{"compound": "one S atom on free-standing monolayer h-BN with a single B vacancy", "method": "HSE06-D3(BJ) on r2SCAN+rVV10 geometries", "remark": "barely checked against measurements", "binding energy at the most stable site (relative to the free atom, positive if bound) [eV]": 6.80, "deepest-site energy referenced to an adatom on the defect-free sheet [eV]": -6.02}
{"compound": "an O vacancy with added H near the interface of SiO2 on the polar faces of GaN", "system": "1.4 Å into the amorphous SiO2 from interface 2, the N face, (000-1), of GaN against SiO2", "method": "r²SCAN", "remark": "one site in one model; the passivant doesn't stay bonded at the defect; a nearby site is lower; a lower state of another sort isn't counted; includes a wider rearrangement of the stack; the same calculation in HSE06 missed its lab check", "+3/+1 CTL relative to the GaN VBM [eV]": 1.20}
{"compound": "F-terminated amorphous HfO₂ (6.7 F nm⁻²)", "system": "O atom (bonded to C, and to Hf of the surface) of intact adsorbed acetic acid, surface concentration Γ = 0.84 nm⁻²", "method": "PBEsol ΔSCF on r2SCAN+rVV10 geometries", "remark": "its lab check passed, but had no case like this; one small patch, and a learned potential made the glass; the surface is metastable, as it has a lower form; at best metastable, as a reacted form is lower; a bond of the surface opens", "O 1s binding energy (referenced to the vacuum level of the adsorbate-free surface, calibrated to one measured line) [eV]": 538.77, "E_B(O 1s) − E_B(substrate O 1s) [eV]": 3.00}
{"compound": "the gas-phase dissociative electron attachment e⁻ + SeCl(NHtBu) → SeCl⁻ + NHtBu", "method": "PBE0-D3(BJ)//ωB97X-D3(BJ)", "remark": "not checked against measurements", "thermodynamic threshold energy at 0 K [eV]": 0.18}
{"compound": "bare AlN(10-10)", "system": "C atom (in C2H5; bonded to 2 H and C, and to Al of the surface) of reacted AlEt3 (split into C4H10Al (on Al and N) and C2H5 (on Al)), coverage 1.08 per nm²", "method": "r2SCAN ΔSCF on r2SCAN+rVV10 geometries", "remark": "not checked against measurements; other products may be lower", "C 1s binding energy shift relative to C bonded to 2 H, C and Al in gas-phase triethylaluminum [eV]": -1.12, "ΔE_IS(C 1s) relative to C bonded to 2 H, C and Al in gaseous AlEt3 [eV]": 0.18, "core-hole screening contribution to the C 1s BE shift, referenced to C bonded to 2 H, C and Al in gaseous Al(C2H5)3 [eV]": -1.30}
{"compound": "hydrogen interstitial close to the amorphous La₂O₃/amorphous HfO₂ interface", "system": "depth of 2.6 Å in amorphous HfO₂ from interface 1, 1 O neighbor(s) in charge state +1, 1 Hf and 2 La neighbor(s) in charge state -1", "method": "HSE", "remark": "one site in one model; a metastable level; the H stays a proton, with its electrons on the stack's own atoms; not converged with the cell's size; a charge may be bound only by the small cell; this method missed its lab check", "+1/0 trap level above the valence band edge of amorphous La₂O₃ [eV]": 4.21, "separation between the amorphous La₂O₃ conduction-band edge and the +1/0 trap level, E_C − E_t [eV]": 0.51, "+1/0 trap level above the valence band edge of amorphous HfO₂ [eV]": 4.89, "separation between the amorphous HfO₂ conduction-band edge and the +1/0 trap level, E_C − E_t [eV]": 0.66}
{"compound": "diffusion of the interstitial F along the coherent interface of C54 TiSi2(001) with O-terminated α-quartz SiO2(0001)", "system": "surface meshes matched 1:1, azimuthal rotation 0.1°, epitaxial strains in SiO₂ of -2.9% and -3.4%, Miller indices for a < b < c", "method": "r²SCAN", "remark": "this method missed its lab check; an idealized interface", "migration barrier along [110] [eV]": 1.70, "in-plane diffusion barrier ⊥ [110] [eV]": 1.70}
{"compound": "InGaZnO₄:Pb (R3m, 25% substitution on the Zn site, [Pb] = 3.1×10²¹ cm⁻³)", "system": "crystal with separate Ga and Zn layers, neutral dopants in a periodic supercell, undoped r2SCAN lattice parameters, C_s site symmetry, without SOC", "method": "TASK on r2SCAN geometries", "remark": "not checked against measurements; the host is distorted throughout the cell; the conduction band edge is ill-defined", "shift of the lowest split CBM level upon doping [eV]": -2.008, "spectral weight carried by the lowest level arising from the conduction-band-edge splitting [%]": 40, "shift with doping of the next-to-lowest level of the split conduction band minimum (CBM) [eV]": 0.810, "spectral weight of the second-lowest sublevel of the split CBM [%]": 57}
{"compound": "otherwise H-covered GaN(0001), strained by −1.5% in its plane", "system": "reaction NH3(g) + CH3* → NH2* + CH4(g) (exchange with a surface group; the molecule's H atom bonds to the surface group's C atom, and the rest of the molecule stays on the surface) at a surface Ga atom, H on three top atoms in four, a neighbouring Ga bears H, 1.02 nm² cell", "method": "HSE06-D3(BJ)//r2SCAN+rVV10", "remark": "not checked against measurements; includes a rearrangement after desorption", "E_des of the gaseous product [eV]": -0.13}
{"compound": "clean anatase TiO₂(101)", "system": "C atom (bonded to 3 H and S) of intact adsorbed MeSH, surface concentration Γ = 0.86 nm⁻²", "method": "HSE06 ΔSCF on r2SCAN+rVV10 geometries", "remark": "not checked against measurements", "core-level C 1s binding-energy shift (relative to C bonded to 3 H and S in gaseous MeSH) [eV]": -0.45}
{"compound": "Al2Ca", "space_group": "Fd-3m", "system": "rearranged defect that began as C on Ca's site", "method": "r²SCAN", "remark": "not checked against measurements; a host atom left its site as it relaxed", "relative formation energy of C (most stable site = 0) under extreme Al-rich conditions, at which a native defect forms at no energy cost [eV]": 0.34, "relative formation energy of C (most stable site = 0) under extreme Ca-rich conditions, at which a native defect forms at no energy cost [eV]": 2.62, "relative formation energy of C (most stable site = 0) at chemical potentials midway between the two limits [eV]": 1.48}
{"compound": "amorphous mixed oxide of indium, gallium and zinc in the atomic proportions 2:3:1", "system": "O atom (bonded to 1 In and 2 Ga; 3.08 Å from the defect) at an O vacancy holding two H (charge 0; as two H on metals; the missing O was bonded to 1 In and 2 Ga; nearest metals In at 1.9 Å, Ga at 2.0 Å, Ga at 2.5 Å, Ga at 3.2 Å and Ga at 3.6 Å)", "method": "LAK on r2SCAN geometries", "remark": "such values missed their lab check; a learned potential made the glass; includes a lasting rearrangement of the glass", "¹⁷O quadrupole coupling C_Q (eQV_zz/h) [MHz]": 4.06}